Calculated properties

## clean platinum (111) surface, ordered monolayer of the phosphonic acid C10H6F17O3P (R-PO(OH)2 → RPO3* + H2, R = 1H,1H,2H,2H-perfluorodecyl)
r²SCAN+rVV10 on rev-vdW-DF2 geometries results
remark: this kind of calculation missed its lab check
molecular areal density of lowest energy per molecule (candidates 2.5, 3 and 3.75): 3.75 molecules/nm²

## 4H-silicon carbide (P63mc, #186), S–vacancy complex (S_C–V_C), 4H, q = 0, C site (4 × Si at 1.88–1.90 Å)
r2SCAN results
remark: such values missed their lab check
initial-state C 1s core-level shift (CLS, binding-energy scale) from pristine bulk for one atom in the shell 3.2 Å from the defect center, higher in value of the shell's 2 site classes: 0.31 eV
defect-induced change in the 1s binding energy of one carbon atom 5.4 Å from the center of the defect (initial-state model, relative to the perfect crystal): -0.32 eV